First-principles data

Within rev-vdW-DF2, cyclo[C(CHO)CHCHCHCH]* + O* → cyclo[C(CO)CHCHCHCH]* + OH* on Rh(100) is found to have a length of the breaking C-H bond in the transition state of 1.42 Å, a length of the forming H-O bond in the transition state of 1.19 Å, a magnitude of the imaginary frequency at the transition state in the rigid-slab approximation of 1331 1/cm, a net Bader charge on the adsorbate in the activated complex of -1.08 e and a ZPE correction to the forward barrier of -0.12 eV. Within rev-vdW-DF2, H elimination from cyclo[C(CH3)CH2CH2CHCH]* giving MeCpH* + H* on Ir(100) (MeCpH: 1-methylcyclopentadiene) is found to have a length of the breaking C-H bond in the transition state of 1.41 Å, a magnitude of the imaginary frequency at the transition state in the rigid-slab approximation of 653 1/cm, a net Bader charge on the adsorbate in the activated complex of -0.10 e and a ZPE correction to the forward barrier of -0.11 eV. Within rev-vdW-DF2, the reaction Mo(CH2CHCH2)Cp(CO)2* → Mo(cyclo[CCHCHCHCH])(CH2CHCH2)(CO)2* + H* on Mo(321) precovered with 6.6 CO per nm² (1.67 nm² surface supercell) (remark: the barrier may be far too high, as the path may not begin at the reactant's lowest pose; the barrier may be too low, as DFT didn't follow the whole path) is found to have a length of the breaking C-H bond in the transition state of 1.59 Å, a magnitude of the imaginary frequency at the transition state in the rigid-slab approximation of 1053 1/cm, a net Bader charge on the adsorbate in the activated complex of -2.11 e and a ZPE correction to the forward barrier of -0.04 eV.